optB88-vdW gives WNbZr10 (space group P-1, triclinic) a density of states within about 0.4 eV of the Fermi energy of 1.428 states/eV per atom. SG4 predicts that Cd2Pb2SSe3 (space group R3m, rhombohedral) has an E_form of -0.37 eV atom⁻¹.